When Cd2Zn5S5Se2 (No. 160) is calculated with PET-OMat-S (machine-learned potential) (remark: without LO-TO splitting), the top zone-centre optical mode is 320 cm⁻¹.